Within r²SCAN, Au self-diffusion along the Σ7 (321)[-111] symmetric tilt grain boundary in fcc Au (remark: this method missed its lab check) is found to have a VFE of Au of 0.33 eV and an energy of formation of an Au self-interstitial of 0.66 eV.